DFT results

compound & space group & case & functional & longest Si–neighbour distance in the first coordination sphere [Å] & relative volume variation [%] \\
\hline
SiSSe & Cmmm & external pressure of 2 GPa & rev-vdW-DF2 & 2.300 & -8.749 \\